Simulation summary

gaseous Si(OH)2⁺, doublet, cation of: dihydroxosilicon; ωB97X-D3(BJ); Hirshfeld charge on Si: 0.88 e; Hirshfeld charge on each OH ligand: 0.06 e; unpaired spin population on silicon from Hirshfeld analysis: 0.74; spin population on each coordinated hydroxide from Hirshfeld analysis: 0.13
the gas-phase dissociative ionization e⁻ + SiH(NMe2)2 → Si(NMe2)2 + H⁺ + 2 e⁻; ωB97M-V//ωB97X-D3(BJ) (remark: not checked against measurements); thermochemical onset at 0 K: 15.19 eV
dissociative electron ionisation of an isolated ZnH₂ molecule giving neutral ZnH, H⁺ and 2 outgoing electrons; r2SCAN-D4//ωB97X-D3(BJ) (remark: not checked against measurements); thermochemical onset at 0 K: 16.88 eV
monoclinic ZrO2 (P21/c), Co on Zr's site, net spin 4 μB at charge +1 and 5 μB at charge 0; HSE (remark: the same atoms are lower as another defect; the spin is unsure; from an extrapolated curve; such barriers missed their lab check, and real ones can be far lower); electron capture barrier Eb (classical, CCD, initial charge state q = +1): 2.26 eV
[Mn(HO₂)₂(H₂O₂)(OH)(H₂O)₂]⁰(aq), octahedral, quintet, ligand bound by 2 O and 1 OH, protonated at O ×3 and coordinated O; ligand, in any protonation state: peroxide; ωB97M-V/SMD//B3LYP-D4 with no outer waters; lowest Wiberg bond order from Mn to the ligand's O: 0.47; highest Wiberg bond order from Mn to the ligand's O: 0.51; Wiberg bond order from Mn to the ligand's OH: 0.08; Mn–hydroxido Wiberg BO: 0.51; lowest Mn–OH2 Wiberg bond index: 0.15; max Wiberg BO for Mn–aqua bonds: 0.25
methanol adsorbed on clean Pt(111), adsorbed without dissociation, 0.94/nm²; RPBE (remark: the same calculation in r2SCAN+rVV10 missed its lab check); E_ads (negative for stable adsorption): -0.04 eV
(NH)_S defect in isolated 1L 1T-HfS₂; rev-vdW-DF2 (remark: such values missed their lab check); ε(+2/0) − Ev: -0.82 eV; Ec − ε(+2/0): 2.04 eV; Fermi-level position of the +2/0 charge-state transition, with the vacuum level as zero: -7.34 eV
Al₂O₃ (amorphous), one N2 molecule, static geometry at the minimum-energy site of one simulation cell, centre 2.35 Å from the closest atom of the guest-free glass, closest contact N···Al = 2.20 Å; r2SCAN+rVV10 (remark: a learned potential made the glass; for the intact gas, which may also react with the glass); harmonic vibrational frequency of the guest's highest mode with the glass atoms frozen: 2470 1/cm; rigid-host harmonic frequency ω of guest mode 2 (in descending order of frequency): 380 1/cm; 3rd highest guest harmonic frequency in the frozen-host approximation: 260 1/cm; 4th highest harmonic normal-mode frequency of the gas species with the glass network fixed: 230 1/cm; 5th highest harmonic normal-mode frequency of the gas species with the glass network fixed: 220 1/cm; 6th highest harmonic normal-mode frequency of the gas species with the glass network fixed: 170 1/cm
one Zr atom on defect-free freestanding single-layer 1H-MoSe₂, at the first-order saddle point of the penetration path; r2SCAN+rVV10; deformation energy of the sheet: 6.45 eV
single F-for-O substitution in an amorphous oxide with cation composition In:Ga:Zn = 3:2:1; r²SCAN (remark: a learned potential made the glass; not checked against measurements); site-to-site spread (1σ) in the reaction energy of filling V_O from ½F₂ (empty q = 0, filled q = +1, EF at the CBM): 0.31 eV; site-to-site spread (1σ) in the reaction energy of filling V_O from ½F₂ (empty q = +2, filled q = +1, EF at the CBM): 0.34 eV
w-GaN:Lu with Lu at 33.3% of cation sites, (0001) film, +1% biaxial strain, one Ga₃₂Lu₁₆N₄₈ SQS; LDA (remark: not checked against measurements); basal-plane static dielectric constant at fixed strain: 10.93; static dielectric constant parallel to c at constant strain, ε∥^S: 13.96
gas-phase reaction ZrCl3(acac) → ZrCl2(acac) + Cl, acac: acetylacetonato; a collision-limit estimate on ωB97M(2)//PBE0-D3(BJ) (remark: not checked against measurements); upper-bound log10 k(p→∞) at 200 °C, with k in s⁻¹: -29.5; upper-bound log10 k(p→∞) at 300 °C, with k in s⁻¹: -21.4; upper-bound log10 k(p→∞) at 400 °C, with k in s⁻¹: -15.8